DFT results

According to r²SCAN+rVV10, Fr2Pd3US6 [Fmmm, No. 69] has a calculated band gap Eg of 0.18 eV.
According to r2SCAN meta-GGA, LiPuN2 [I4_1/amd, No. 141] has a calculated band gap Eg of 0.00 eV.
At the HSE06 hybrid DFT level, C12H8BrFO [Cc, No. 9] shows a calculated band gap Eg of 4.29 eV.
According to r2SCAN meta-GGA, ErPt2Si [Pnma] (remark: 4f levels left out) has a calculated band gap Eg of 0.00 eV.
At the HSE06 hybrid DFT level, Y2TeSe [R3m] shows a calculated band gap Eg of 0.00 eV.
According to HSE06 hybrid DFT, Ni2Pt7 [P-31m, No. 162] has a calculated band gap Eg of 0.00 eV.
At the HSE06 hybrid DFT level, Te2Se [Cmcm, No. 63] shows a calculated band gap Eg of 0.00 eV.
At the HSE06 hybrid DFT level, LaAu5Si2 [Immm, No. 71] shows a calculated band gap Eg of 0.00 eV.
According to HSE06 hybrid DFT, Ag2FeF6 [C2/m, No. 12] has a calculated band gap Eg of 0.00 eV.
According to HSE06 hybrid DFT, Ge3SbTe6 [P2_1/m, No. 11] has a calculated band gap Eg of 0.00 eV.
According to HSE06 hybrid DFT, Na3Li3Mn2(CO3)2(PO4)2 [P1, No. 1] has a calculated band gap Eg of 5.16 eV.
According to HSE06 hybrid DFT, Ba2YScS5 [Cmc21] has a calculated band gap Eg of 2.73 eV.
According to r²SCAN+rVV10, Na2MgZnBi2 [Ibam, No. 72] has a calculated band gap Eg of 0.41 eV.
At the HSE06 hybrid DFT level, K2TcO4 [C2/m, No. 12] shows a calculated band gap Eg of 1.96 eV.
According to r²SCAN+rVV10, In2SnTe [I-42d, No. 122] has a calculated band gap Eg of 0.12 eV.
According to HSE06 hybrid DFT, CsPaBr6 [R-3m, No. 166] has a calculated band gap Eg of 3.35 eV.